With r2SCAN+SOC, we obtain for RbLiZnF6 (P312) a volume per atom of 15.4 A^3/atom.
With DFT-r2SCAN, we obtain for ScTi5W2Zn4 (I4/mmm) a volume per atom of 16.2 A^3/atom.
Calculations on Sr6AuN (C2/m) with DFT-HSE06 yield a volume per atom of 40.2 A^3/atom.
With r2SCAN+D3(BJ)-ATM, we obtain for MgCdH2O2F2 (Pm) a volume per atom of 10.0 A^3/atom.
Calculations on alpha-nitrogen (N) (at 1.5 GPa) with vdW-DF3-opt1 yield a volume per atom of 16.4 A^3/atom.
With HISS+SOC, we obtain for YScGe (P4/nmm) a volume per atom of 23.1 A^3/atom.
Calculations on RbLiZnS2 (C2/c) with PET-OMat-S (machine-learned potential) yield a volume per atom of 22.9 A^3/atom.
With DFT-HSE06, we obtain for LaCu2Zn2 (I4/mmm) (+1% biaxial strain in the (110) plane) a volume per atom of 18.9 A^3/atom.
With DFT-PBEsol, we obtain for ZrTiAs2 (P63mc) a volume per atom of 18.3 A^3/atom.
Calculations on InAl3Ga3P4Sb3 (Cm) (+3% biaxial strain in the (001) plane) with DFT-r2SCAN yield a volume per atom of 25.4 A^3/atom.
With PBEsol+D3(BJ), we obtain for CsLiTe (P-6m2) a volume per atom of 34.0 A^3/atom.
Calculations on NaAgTe (P63/mmc) with SevenNet-0 (machine-learned potential) yield a volume per atom of 27.5 A^3/atom.
With DFT-r2SCAN, we obtain for Ti3FeRh2 (P4/mmm) a volume per atom of 14.1 A^3/atom.
With r2SCAN+SOC, we obtain for Sc3As2Se (Immm) a volume per atom of 20.5 A^3/atom.
Calculations on NaBiS2 (R-3m) with WC yield a volume per atom of 30.0 A^3/atom.
Calculations on In3VO4 (Imm2) with PET-OMat-S (machine-learned potential) yield a volume per atom of 20.4 A^3/atom.